According to HSE, N on O's site next to Sc on Zr's site in monoclinic ZrO2 in P21/c (charge -1, spin 1/2, on the O site with 4 Zr at a mean 2.21 Å, about C1 symmetry, nucleus: O with 3 Zr at 2.05 to 2.18 Å, 2.83 Å from the atom with the most spin) (remark: this charge is never the stable one) has a net p spin on the atom (in its PAW sphere) of 0.023 electrons.